First-principles data

With revTPSS, we obtain for Ti₄SeS [P6̄m2] an energy of formation of -0.9 eV per atom.
Calculations on SrCdZn₂Sn [Imm2] with PET-MAD-S 1.6 (machine-learned potential) yield an energy of formation of -0.3 eV per atom.
With DFT (LDA), we obtain for In₂Al₄P₃As₃ [P3m1] an energy of formation of -0.4 eV per atom.
With DFT-HSE06, we obtain for Ga7P5As2 [R3m] (remark: doubtful: it includes the strain energy of another functional's geometry) an energy of formation of -0.5 eV per atom.
With DFT-HSE06, we obtain for Ag2Zn2In2TeSe5 [P1] an energy of formation of -0.6 eV per atom.
Calculations on SrPbCu₂As₂ [P3̄m1] with DFT-PBEsol yield an energy of formation of -0.4 eV per atom.
Calculations on MgInCu [P4/nmm] with PET-MAD-S 1.6 (machine-learned potential) yield an energy of formation of 0.0 eV per atom.
Calculations on Pt₂Se₃S [P2/m] with r2SCAN+D3(BJ) yield an energy of formation of -0.5 eV per atom.
Calculations on Hf₃Se₄Te₂ [P3̄m1] with rev-vdW-DF2 yield an energy of formation of -1.2 eV per atom.
With DFT-HSE06, we obtain for Cs₃AgBr₂ [I4/mmm] an energy of formation of -1.3 eV per atom.
Calculations on Cs₂InGaH₄ [Amm2] with DFT-r2SCAN yield an energy of formation of -0.3 eV per atom.
With PET-MAD-S 1.6 (machine-learned potential), we obtain for Rb₄Br₃I [Cmmm] an energy of formation of -2.0 eV per atom.